DFT results

Calculations on cubic Y-Au-Bi compound Y₃Au₃Bi₄ in No. 220 (for T = 300 K) with r2SCAN+rVV10 yield a cubic-to-harmonic force ratio in percent at classical thermal displacements of 20, a percentage contribution of four-phonon processes to the scattering of heat-carrying phonons of 5 and a wave-like tunneling share of κ_L in percent of 10.